First-principles data

| formula | symmetry | case | functional | remark | result |
|---|---|---|---|---|---|
| gaseous SnCl2(OH) | - | name: dichloro(hydroxo)tin | G0W0@ωB97X-D3(BJ)//ωB97X-D3(BJ) | not checked against measurements | vertical ionization energy from occupied level 1 (counted from the HOMO, degenerate levels as one) 9.7 eV; vertical ionization energy from occupied level 2 (counted from the HOMO, degenerate levels as one) 11.9 eV; vertical ionization energy from occupied level 3 (counted from the HOMO, degenerate levels as one) 12.0 eV; vertical ionization energy from occupied level 4 (counted from the HOMO, degenerate levels as one) 12.0 eV; vertical ionization energy from occupied level 5 (counted from the HOMO, degenerate levels as one) 12.2 eV; vertical ionization energy from occupied level 6 (counted from the HOMO, degenerate levels as one) 12.4 eV |
| Al3Sc | Pm-3m | L12 structure, in shear on (110) along [1-10], other stresses relaxed | r²SCAN | - | d(Al–Sc) of the most stretched bond at shear strain γ = 17.5% 3.044 angstrom; d(Al–Sc) of the most stretched bond at shear strain γ = 19.2% 3.062 angstrom; d(Al–Sc) of the most stretched bond at shear strain γ = 21% 3.081 angstrom |
| amorphous In-Ga-Zn oxide (In:Ga:Zn = 10:1:1) | - | O atom (bonded to 2 In and 1 Zn at 2.02 to 2.12 Å), defect-free, quenched sample 6 | r2SCAN with semicore states | such values missed their lab check; a learned potential made the glass | ¹⁷O quadrupolar coupling constant C_Q 2.77 MHz |
| Ti-doped m-Hf0.25Zr0.75O2 (P21/c), 6.25 cat% Ti | - | 0 GPa, Zr23Hf7Ti2O64 quasirandom supercell, single configuration | r2SCAN+rVV10 | not checked against measurements | shortest lattice parameter of the pseudocubic cell 5.101 angstrom; second-longest pseudocubic lattice parameter 5.200 angstrom; longest pseudocubic lattice constant 5.274 angstrom |
| amorphous gallium-zinc oxide (1:1 Ga:Zn) | - | O atom (bonded to 2 Ga and 2 Zn; 3.75 Å from the defect) at interstitial H (charge -1; as a hydroxyl; nearest metals Zn at 2.2 Å, Zn at 2.4 Å, Ga at 2.5 Å, Ga at 3.0 Å and Ga at 3.0 Å) | HSE06 on r2SCAN geometries | such values missed their lab check; a learned potential made the glass; metals trap two of the electrons; includes a lasting rearrangement of the glass; the sign means little, as η is near 1 | ¹⁷O quadrupolar coupling constant C_Q 2.00 MHz |
| 180-degree domain wall lying in (010) in ferroelectric Pca21 ZrO2 | - | Pbca-like wall (tetragonal pattern reversed, polar layers in register), -3% biaxial strain across the polar axis | r2SCAN+rVV10 | not checked against measurements | areal energy density of the domain wall -80.8 mJ/m²; barrier for the whole wall to move one step, with oxygen staying in its cation tetrahedron 364.3 mJ/m²; electric field at which the rigid-wall migration barrier vanishes at 0 K, with oxygen staying inside its cation tetrahedron 20 MV/cm; polarization change across the domain wall, O staying in its cation tetrahedron 128.5 μC cm⁻² |
| normal spinel magnesium aluminium oxide | - | Zn_Mg, each chemical potential set to the energy per atom of the pure element | r2SCAN with HSE06 band edges | not checked against measurements | formation energy with the Fermi level at midgap 2.48 eV; defect charge state q (E_F at midgap) 0.00 e |
| *NH3 → *NH2 + *H on NH*-precovered Rh(211), 9.4 NH* nm⁻² | - | surface cell area 1.07 nm² | rev-vdW-DF2 | not checked against measurements | reaction energy with each species adsorbed separately 0.05 eV |
| wurtzite ZnO | P63mc | Mo on Zn's site, charge +2, spin 1, about C3v symmetry, nucleus: Zn with 4 O at 1.96 to 2.03 Å, 3.45 Å from the atom with the most spin, mean of 3 alike | HSE06 | - | ⁶⁷Zn electric quadrupole coupling e²qQ/h 7.77 MHz; quadrupolar asymmetry parameter η_Q 0.45; net spin within the atom's Voronoi cell 0.004 electrons; net s-electron spin within the atom's projector augmented-wave sphere 0.002 electrons; PAW-sphere p spin population of the atom 0.002 electrons; d contribution to the site's PAW-sphere spin magnetisation 0.001 electrons |
| a 2-atom In cluster on bare WC(0001), ending in W | - | lowest flat-lying form | r2SCAN+rVV10 | - | closest In···In contact within the cluster 3.03 angstrom; d_min to surface W 2.84 angstrom; net atomic charge summed over the cluster, Bader method 0.18 e; net Hirshfeld spin moment of the cluster 0.4 μB; cluster–substrate binding energy excluding the relaxation of the detached cluster (positive = bound) 4.99 eV |
| PtAl2 | Fm-3m | free-standing 2.29 nm thick (110) film, 11 atomic layers | r²SCAN | - | N(E_F) 0.394 states/(eV atom) |
| beta-gallium sesquioxide | No. 12 | Hf_Ga–Li_Ga, charge 0, spin 1/2, on the Ga site with 6 O at a mean 2.00 Å and the Ga site with 6 O at a mean 2.00 Å, about C1 symmetry, nucleus: Li with 6 O at 1.98 to 2.15 Å, part of the defect, 2.13 Å from the atom with the most spin | DD-PBE0 on HSE06 geometries | - | ⁷Li Fermi contact coupling A_iso -1.56 MHz; ⁷Li dipolar hyperfine coupling T (A∥ = a_iso + 2T) 2.61 MHz; C_Q(⁷Li) 0.14 MHz; net spin within the atom's Voronoi cell -0.001 electrons |
| 3C-carborundum | No. 216 | Au_Si, 3C host, spin-1 defect in charge state -1, symmetry close to C_3v | PBEsol on HSE06 geometries | the ground state is unsure | integrated spin density summed over all Au sites 0.37 electrons; integrated spin density summed over all C sites 1.34 electrons; integrated spin density summed over all Si sites 0.29 electrons |
| amorphous In-Ga-Zn oxide (In:Ga:Zn = 2:1:1) | - | O atom (bonded to 1 Ga and 3 Zn; 3.04 Å from the defect) at an O vacancy (charge +2; the missing O was bonded to 1 In, 2 Ga and 1 Zn; nearest metals Ga at 2.1 Å, Ga at 2.3 Å, In at 2.7 Å, Ga at 3.0 Å and Zn at 3.0 Å) | LAK on r2SCAN geometries | such values missed their lab check; a learned potential made the glass; includes a lasting rearrangement of the glass | ¹⁷O quadrupolar coupling constant C_Q 3.01 MHz |
| amorphous SiO2/amorphous InGaZnO4 heterostructure | - | O atom (bonded to 1 Ga at 1.85 Å, 1 Zn at 1.92 Å and 1 In at 2.12 Å; 2.8 Å from the defect's centre; 4.1 Å into the amorphous InGaZnO4 from the interface) at an O vacancy (charge +2; 2.2 Å into the amorphous InGaZnO4 from the interface) in a stack | HSE06 | one small model of the interface; includes a wider rearrangement of the stack; an unsure alignment; the defect has rebonded away from its first site | IAO partial charge on O in the ground state -0.95 e |
| CuAu-type InGaAs2 | - | Be_Ga–V_As, ordered model with (001) planes alternately In and Ga (mostly random in practice), defect charge +2, symmetry Cs | PBEsol at r2SCAN's lattice | - | mean bond length d_Be–As from the defect Be to its 3 nearest As atoms (64-atom host supercell, 1×1×1 k-mesh) 2.230 angstrom |
| the reaction Si3H8* → SiH3SiH2* + SiH3* on Si-terminated TaSi2(10-12) precovered with 3.9 N(CH3)2 per nm² | - | 1.53 nm² cell | harmonic transition-state theory on rev-vdW-DF2 | this method missed its lab check on clean surfaces' barriers; the surface itself rearranges; the layer rearranges into a higher form than its reference, and a lower one may exist; only an estimate, as no saddle converged | log10 of the reactive sticking coefficient at 300 °C, neglecting site blocking by the layer -12.3 |
| gaseous MgH(OH) | - | name: hydrido(hydroxo)magnesium | binary-encounter-Bethe (BEB) theory on G0W0 levels//ωB97X-D3(BJ) | not checked against measurements | E(σ_max) for electron-impact ionization 65 eV |
| cubic beryllium selenide (BeSe) | No. 216 | decohesion between adjacent (100) planes, interlayer spacing 1.29 Å at the cut, Se termination on one face and Be on the other | r2SCAN+rVV10 on r2SCAN geometries | not checked against measurements; may depend on the slab's thickness | relaxed cleavage energy (sum over both faces, 1×1 cell) 5.32 J m⁻²; unrelaxed cleavage energy (total for both faces) 5.40 J m⁻² |
| CH3N* → CH2N* + H* on Co/Si-terminated CoSi2(110) | - | - | rev-vdW-DF2 | not checked against measurements | reaction energy with each species adsorbed separately 0.74 eV |
| AlGaSeTe2 in a single α-In2Se3-type layer with bottom-up stacking Te, Al, Se, Ga, Te | - | the polar form is the one with its fourfold metal below, in a form with one fourfold metal, as in the polar form, but sheared, on its own relaxed lattice | r2SCAN+rVV10 | not checked against measurements; the gap closes away from the polar form, so it's sensitive to the k-mesh; the polar form is unstable | energy relative to the polar form -19.67 meV per 5-atom cell |
| α-aluminum(III) oxide | - | C_Al–Si_Al, charge -1, spin 1/2, about C1 symmetry, nucleus: O with 3 Al at 1.76 to 1.84 Å, 2.29 Å from the atom with the most spin | HSE06 | - | ¹⁷O HFC principal value A_ii (lowest in magnitude) -57.5 MHz; ¹⁷O principal hyperfine coupling constant (middle by magnitude) -57.6 MHz; principal component of A(¹⁷O) with the largest absolute value -106 MHz; core-polarization contribution to the ¹⁷O isotropic hyperfine coupling constant 12.2 MHz |
| subsurface O interstitial in Si-terminated RhSi(011) with the MnP structure | - | axes b < a < c, weakest-bound atom of a 10.1 O atoms/nm² adlayer (8 per cell), rest left on the surface, most stable site 2.15–4.3 Å below the surface | r2SCAN+rVV10 on rescaled rev-vdW-DF2 geometries | the same calculation in rev-vdW-DF2 missed its lab check on pure metals; the layer reconstructs the surface, and other reconstructions may be lower; a whole plane shifted sideways, so it may depend on the slab's size; reference state: metastable, as a structure with a displaced host atom lies over 1 eV lower | energy with respect to surface-adsorbed O 0.89 eV |
| interstitial Mn in amorphous Si2N2O | - | net charge +2, mean of per-cell minimum-energy sites | r²SCAN | a learned potential made the glass; the guest binds to a flaw of the glass in some cells | electrons lost by Mn according to Bader charge analysis 1.48 e; total spin magnetic moment 5 μB |
| the reaction Si3H8* → SiH3SiHSiH3* + H* on Si-terminated C54-TiSi2(111) precovered with 3.9 (Cp) per nm² | - | 1.82 nm² cell | RPBE//rev-vdW-DF2 | the layer has a lower arrangement that the search missed; the surface itself rearranges; the layer rearranges into a higher form than its reference, and a lower one may exist; the barrier may be too low, as DFT didn't follow the whole path; the clean surface was searched harder than the layer; it binds differently on the clean surface; the clean surface's cell may differ in width; the clean surface's value is doubtful | ΔΔE_TS (covered − clean, each vs. gas phase) 2.70 eV |
| gaseous CH2SiH3 | - | name: silylmethyl radical | binary-encounter-Bethe (BEB) theory on G0W0 levels//ωB97X-D3(BJ) | not checked against measurements | total ionisation cross section σ_ion for 70 eV electrons 7.42 Å²; total ionisation cross section σ_ion for 100 eV electrons 6.98 Å²; total ionisation cross section σ_ion for 200 eV electrons 5.26 Å²; total ionisation cross section σ_ion for 500 eV electrons 2.96 Å²; total ionisation cross section σ_ion for 1000 eV electrons 1.76 Å² |
| amorphous SiO2 with 4.1 OH/nm² | - | band of the antisymmetric deformation of CH3 bonded to C (2 modes per cell) at the reacting site after the step O-H* + SiMe3(OEt) → O-SiMe2(OEt)* + CH4, cell area 1.5 nm² | PBEsol | not checked against measurements; one small patch, and a learned potential made the glass; the product may have lower forms; rough, from few k-points | IR intensity per cell summed over both in-plane directions 5.6 km/mol |
| hydrogen interstitial defect in a-In-Al-O, In/Al = 2/1 | - | Fermi level at the conduction band edge, relative to ½H2 | HSE06 | a learned potential made the glass; not checked against measurements; some of its traps are shallow in r2SCAN, and may ionise in a larger cell | standard deviation of the formation energy over sites, charge state -1 0.42 eV |
| pristine Pd(111) | - | O atom (bonded to C; O-C 1.14 Å; one of 3 alike) of intact adsorbed Mo(CO)6, adsorption density 0.95 nm⁻² | PBEsol ΔSCF on r2SCAN+rVV10 geometries | not checked against measurements; at best metastable, as a reacted form is lower; a charge-transfer final state, so the main line may lie higher | O 1s XPS chemical shift (work function of the adsorbate-free surface added) from O bound to C in gas-phase molybdenum hexacarbonyl -2.01 eV |
| rhombohedral lead zirconate titanate 50/50 (Pb2ZrTiO6) | No. 160 | Ir_Pb, substitutional 3a site bonded to 9 O, mean bond length at the site 2.77 Å, atoms exchanged with the pure elemental phases | HSE06 | a lower state may be missing; a hybrid suits this metal reservoir poorly; not checked against measurements | formation energy with the Fermi level at midgap 2.93 eV; defect charge state q (E_F at midgap) -1 e; E_form at the VBM (q = +4) -1.00 eV; E_form at the VBM (q = +2) 0.17 eV; E_form at the VBM (q = +1) 1.51 eV; E_form at the VBM (q = 0) 3.02 eV |
| orthorhombic silicon carbodiimide nitride (Si2CN4) | No. 41 | Ca_Si | DD-RSH-CAM | the carriers may be the host's own; a charge may not be stable | charge-state transition level (4+/+) referenced to the VBM 1.27 eV; charge-state transition level (4+/+) under the CBM 6.19 eV |
| hydrogen interstitial defect in a-In-La-O, In/La = 5/1 | - | +1 charge state, OH with O bonded to In×2 (2.16/2.51 Å) and La (2.94 Å), d(H···O) = 1.93 Å to the next O | r²SCAN | a learned potential made the glass; this method's wavenumbers just missed their lab check | harmonic wavenumber of the O–H stretching mode 3462 cm⁻¹; R_O-H 0.979 angstrom; net charge on H by Bader partitioning 0.58 e |